Within DFT (r2SCAN), the Σ5 (110)/(7-10)[001] asymmetric tilt grain boundary in fcc Rh is found to have a minimum Rh-Rh internuclear distance of 2.40 Å.